Calculated properties

HfO₂(001) (monoclinic, fluorinated, bridging F: 7.6 nm⁻²), surface F atom (bonded to 2 Hf, and to Hf of the adsorbate; level with the adsorbate-free surface's top heavy atom) beside intact adsorbed HfCp(NMe2)3, coverage 0.95 per nm² by r2SCAN+rVV10 (remark: one of several forms of this termination; the surface is metastable, as it has a lower form) → length of the shortest fluorine–hafnium bond 2.14 Å, maximum F–Hf bond length 2.16 Å, distance from surface F to the bonded Hf atom of the adsorbate 2.41 Å